## Ba2PN3 (space group Cmce)
r2SCAN results
bulk modulus: 86 GPa